DFT results

compound	space group	functional	volume per atom [Å³ per atom]
Rb2TeO4	I4/mmm	r2SCAN+D3(BJ)	15.9